SiO2 (amorphous, ordinary density, from bond switching), one Xe atom, at one cell's bottleneck, in a ring of 7 Si and 7 O atoms, centred 2.25 Å from the nearest atom of the undisturbed glass, closest contact Xe to O 2.77 Å, at the transition state
functional: r2SCAN+rVV10
remark: the glass is a bond-switching model
Bader charge of Xe: 0.06 e
largest displacement of an atom of the glass: 0.66 Å
strain energy of the glass: 1.07 eV